Be4P6N12Te(100) slab [I-43m] by r²SCAN → surface energy σ 2.6 J m-2
SrAgAs [P63/mmc], (10-11) surface by r²SCAN+rVV10 → surface energy σ 1.0 J m-2
WMoB6(10-11) slab [R3m] by r²SCAN → surface energy σ 2.8 J m-2
MgPtAu [Cmmm], (100) surface by r²SCAN → surface energy σ 1.3 J m-2
Zr2Ir9Pt4Al5(100) slab [P4/mmm] by r²SCAN → surface energy σ 2.4 J m-2
YPd2Si2(112) slab [I4/mmm] by r²SCAN → surface energy σ 1.4 J m-2
TaV(001) slab [Cmmm] by r²SCAN+rVV10 → surface energy σ 2.6 J m-2
Zn2GeS4(110) slab [I-4] by r²SCAN+rVV10 → surface energy σ 0.8 J m-2
RaAuBi(112) slab [I4_1md] by r²SCAN+rVV10 → surface energy σ 0.6 J m-2
Ca2CuSi2(010) slab [Cmcm] by r²SCAN → surface energy σ 0.6 J m-2
NbAs2(10-1) slab [C2/m] by r²SCAN → surface energy σ 1.1 J m-2
CaCuN(001) slab [P4_2/mmc] by r²SCAN+rVV10 (remark: may be polar) → surface energy σ 2.0 J m-2